Calculated properties

compound; symmetry; case; functional; calculated band gap E_g [eV]
BiPt2; P4/nmm; biaxially strained by +0.5% in the (100) plane; r2SCAN+rVV10; 0.0
Cs3CuO; P6_3/mmc; uniaxial [1-100] strain of -1%; HSE; 2.4
BeMgO2; P3m1; -; HSE06@PBE; 6.1
ordered Zr0.2Ti0.8N; R-3m; biaxially strained by +1.6% in the (0001) plane; DFT-LDA; 0.0